First-principles data

PBEsol ΔSCF on r²SCAN+rVV10 geometries run on Cu(111) (clean surface), surface Cu atom (bonded to 9 Cu, and to Ge of the adsorbate; level with the adsorbate-free surface's top heavy atom) beside reacted Ge2H6 (split into Ge2H5 (on Cu) and H (on Cu)), surface concentration Γ = 1.14 nm⁻² (remark: its lab check passed, but had no case like this; other products may be lower) finished: core-level Cu 2p3/2 binding energy (from the Fermi level, calibrated to one measured line) = 932.75 eV, core-level Cu 2p3/2 binding-energy shift (relative to the substrate's own line) = -0.06 eV